{"compound": "RbCdPuBr6", "space_group": "P-31c", "method": "r2SCAN+U", "electrons per atom (filled shells, Rb 4p)": 6.0, "band centre from the valence band top (filled shells, Rb 4p) [eV]": -9.94, "electrons per atom (filled shells, Cd 4d)": 10, "band centre from the valence band top (filled shells, Cd 4d) [eV]": -7.72, "electrons per atom (filled shells, Pu 6d)": 1.8, "electrons per atom (filled shells, Pu 5f)": 5.2}
{"compound": "Sc6Pt13In4", "space_group": "Im-3m", "method": "r2SCAN", "electrons per atom (filled shells, Sc 3d)": 1.7, "band centre from the Fermi level (filled shells, Sc 3d) [eV]": -2.83, "electrons per atom (filled shells, Pt 5d)": 9.0, "band centre from the Fermi level (filled shells, Pt 5d) [eV]": -3.94, "electrons per atom (filled shells, In 5s)": 1.3, "band centre from the Fermi level (filled shells, In 5s) [eV]": -6.68}
{"compound": "Rb3CdZn2F9", "space_group": "P-3m1", "method": "r2SCAN", "electrons per atom (filled shells, Rb 4p)": 6.0, "band centre from the valence band top (filled shells, Rb 4p) [eV]": -7.85, "electrons per atom (filled shells, Cd 4d)": 9.9, "band centre from the valence band top (filled shells, Cd 4d) [eV]": -5.62, "electrons per atom (filled shells, Zn 3d)": 10, "band centre from the valence band top (filled shells, Zn 3d) [eV]": -3.17}
{"compound": "C12H13N2O8V", "space_group": "P-1", "method": "r2SCAN+rVV10", "electrons per atom (filled shells, C 2p)": 2.6, "band centre from the valence band top (filled shells, C 2p) [eV]": -4.55, "electrons per atom (filled shells, O 2p)": 4.8, "band centre from the valence band top (filled shells, O 2p) [eV]": -2.34}